Simulation summary

[r2SCAN] AgCd2GaS4 in Pmn21 (remark: without LO-TO splitting): ω_max(Γ) = 348 cm⁻¹
[Boltzmann equation in r2SCAN] BeCdS2 in Pna2_1: Wigner coherence term as a fraction of the total lattice thermal conductivity at 300 K (r2SCAN, Boltzmann transport) = 1.97 %, r2SCAN Boltzmann-transport lattice thermal conductivity anisotropy (highest/lowest direction) at 300 K = 1.20, smallest principal value of the lattice thermal conductivity tensor at 300 K from the Boltzmann transport equation with r²SCAN = 7.00 W/m·K, mean phonon Γ/ω at 300 K (r2SCAN BTE) = 1.19 %, mean phonon thermal conductivity at 300 K calculated with the r2SCAN functional = 7.7 W/m·K
[AMSET without the carriers' screening of phonons (r2SCAN's bands fitted to HSE06's, with spin-orbit coupling)] Pt3Ce3Sb4 in I-43d: AMSET electron drift mobility at T = 600 K = 6 cm²/Vs, maximum n-type power factor at 600 K (AMSET) = 7.6 μW/(cm K²), AMSET-predicted Seebeck coefficient α at 600 K for 10¹⁹ cm⁻³ electron doping = -117 μV K⁻¹, maximum figure of merit zT under electron doping at 600 K using an assumed lattice thermal conductivity = 0.41, electron drift mobility along the second-best axis at T = 600 K from AMSET = 6 cm²/Vs, Fröhlich scattering rate for electrons in the pristine material at 600 K = 32.1 per ps
[r2SCAN] Ni9Mn2Nb in P4/mmm (remark: the magnetic order is undecided): net spin moment = 0.94 μ_B/atom
[r2SCAN+U] MnNaGe2O6 in C2/c: net spin moment = 0.40 μ_B/atom
[r2SCAN, from the optical spectrum] half-Heusler PtMgSb: Drude plasma frequency = 6.27 eV
[r2SCAN+DMFT at 600 K with J = 0.1 eV and a fixed double counting, paramagnetic, from the conductivity under 0.5 eV] Ni13Fe3 in P-6m2, j: 0.1, double counting: fixed, bands: r2scan, kelvin: 600, wavelength: 5000: effective plasma frequency ω_p from the DMFT optical spectral weight below 0.5 eV = 5.66 eV
[r2SCAN+rVV10] Ag2TeI4 in I4/m: atomic volume = 35.0 Å³ per atom
[r2SCAN] Al2BiLaO6 in Imm2: atomic volume = 11.0 Å³ per atom
[HSE06 with spin-orbit coupling] Mo2Hf in P6_3/mmc: SOC-included electronic gap at the HSE06 level = 0.00 eV, signed inversion gap at the HSE06 level (positive if normal, negative if inverted) = -1.35 eV
[r2SCAN] RuSr3O6 in P2_1/c: atomic volume = 14.6 Å³ per atom
[r2SCAN] Sn3AgK in I4mm: net spin moment = 0.00 μ_B/atom
[r2SCAN] RuNbO4 in Cmmm: atomic volume = 11.3 Å³ per atom
[phonons at Γ and the response to a field (r2SCAN+rVV10)] ordered CdTe0.5S0.5 in R3m: static relative permittivity supplied to AMSET = 10.5, effective PO phonon energy ħω_PO = 28 meV
[HSEsol] In2Mg2Se4S in P-3m1: computed lowest direct bandgap = 1.64 eV, calculated density = 4.68 g/cm³, decomposition energy ΔE_d (compound minus competing phases) = 36 meV per atom
[PBEsol] NbPt2 in Immm: K_0 = 274 GPa